Simulation summary

According to DFT-r2SCAN, Mn incorporated on the Fe sublattice in triclinic CuFeCl3Br in No. 1 (1 in 4) has an a-axis lattice constant of 5.580 Å, a b-axis lattice constant of 5.627 Å, a c of 6.407 Å, a mean distance between the dopant and its 4 nearest neighbours of 2.342 Å and a change in average atomic volume of 1.328 %.
According to DFT-r2SCAN, monoclinic La2Ag2O5(100) surface in No. 12 (12.3 Å film) has a surface formation energy of 0.66 J/m².
At the DFT-PBEsol level, triclinic Y5BiSc2O12 in No. 1 shows a mean atomic volume of 14.1 Å³/atom.
At the DFT (LDA) level, a two-dimensional crystal of monoclinic Ca2HgBr6 in No. 12 (3 layers) shows a calculated bandgap of 2.04 eV.
According to rev-vdW-DF2, rhombohedral HgZn4STe4(11-20) surface in No. 160 (8.5 Å film) has a CBM depth below vacuum of 4.09 eV.
According to r²SCAN+D3(BJ), a two-dimensional crystal of monoclinic ScTaO4 in No. 10 (2 layers) has a mean NN distance of 2.004 Å, a vertical height h between the lowest and highest atoms of 6.638 Å and an avg. interlayer spacing of 4.629 Å.
According to DFT-r2SCAN, the neutral Ba vacancy (site 2 of 3) in rhombohedral Ba3Mn2CoO9 in No. 160 (30-atom cell, from the pure elements) has an energy of formation of 8.77 eV.
At the DFT-r2SCAN level, a neutral Mo vacancy (site 1 of 5) in TaMo7N8 in Cm (32-atom cell) shows an average DOS within approximately ±0.4 eV of the Fermi level of 0.418 states/eV per atom.
According to DFT-PBEsol, tetragonal Ti3Ru2Au in No. 123 has a heat of formation of -0.60 eV atom⁻¹.
According to DFT (LDA), Sb substituting for Te (next to 4 Zn) in Mg2Zn4Se3Te3 in Cm (1 in 9) (remark: doubtful: it includes the strain energy of another functional's geometry) has a ΔE_sub of 1.47 eV.
According to DFT-PBEsol, monoclinic AgAuS2(010) surface in No. 12 (3.6 Å film) has a work function φ of 5.85 eV.
At the HISS level, hexagonal ScCuIn(11-20) surface in No. 194 (9.0 Å film) shows a work function φ of 4.35 eV.
According to AM05, trigonal TiNb2Ru3(11-20) surface in No. 164 (8.8 Å film) (remark: doubtful: it includes the strain energy of another functional's geometry) has a surface formation energy of 2.37 J/m².
According to r²SCAN+rVV10, Ni substituting for Pt in A15 Mo3Pt in Pm-3n (1 in 8) has an average DOS within approximately ±0.4 eV of the Fermi level of 0.961 states/eV per atom.
At the DFT-PBEsol level, Ni5Ge in Cmme shows a total magnetic moment per atom of 0.10 μB per atom.
At the BEEF-vdW level, orthorhombic PtSbSe(010) surface in No. 31 (5.2 Å film) (remark: doubtful) shows an average DOS within approximately ±0.2 eV of the Fermi level of 0.540 states/eV per atom.